DFT results

When a lone Sn ad-atom on Ag(111) is calculated with transition-state theory on r²SCAN+rVV10 (remark: this method missed its lab check on barriers; only a scale, as the barrier is under 3 kT), the per-path rate constant for hopping in the lowest-barrier direction at 25 °C is 1.4e+11 s⁻¹, the per-path rate constant for hopping in the lowest-barrier direction at 100 °C is 2.1e+11 s⁻¹, the per-path rate constant for hopping in the lowest-barrier direction at 250 °C is 3.6e+11 s⁻¹ and the per-path rate constant for hopping in the lowest-barrier direction at 400 °C is 4.7e+11 s⁻¹.
When a Rh dopant on a Si site in beta-silicon nitride (N↑ − N↓ equivalent to 3 μB at q = -2 and 2 μB at q = -3, higher-lying local minimum at q = -3) is calculated with hybrid DFT (HSE06) (remark: one charge is never the lowest (negative U); such energies were too low in their lab check), the vertical emission energy for radiative electron capture at charge state -2 is 0.18 eV, the vertical electron photoionization energy of the defect in charge state -3 is 2.21 eV, the vertical emission energy for radiative hole capture at charge state -3 is 3.55 eV and the vertical optical transition energy for hole ionization at q = -2 is 5.59 eV.
We ran DFT (r2SCAN) on Ta on the Ru site at the Σ3 (112)[1-10] symmetric tilt grain boundary of CsCl-type RuAl (solute coverage 4.59 atoms/nm²) (remark: the solute changed the boundary's structure) and found that its closest Ta-Ru approach is 2.51 Å, its closest Ta-Al approach is 2.59 Å, its q<sub>Bader</sub>(Ta solute) is 0.48 e and its grain boundary expansion relative to the clean boundary, measured along the boundary normal is 0.15 Å.
We ran rev-vdW-DF2//r²SCAN+rVV10 on the reaction C5H7O2* + NH3 → Hacac + NH2* at a full inhibitor layer of acetylacetone (enol) (bound by Hacac → C5H7O2* + ½ H2; 2.7 per nm²) on bare copper(111) (A = 1.48 nm² per cell) (remark: r2SCAN+rVV10 missed its lab check on layers' densities and losses; other bonds change too) and found that its transition-state energy relative to the separated reactants is 0.28 eV, its energy of the adsorbed products relative to the separated reactants is 0.13 eV, its reaction energy from the separated reactants to the separated products is 0.57 eV and its gaseous product desorption energy is 0.44 eV.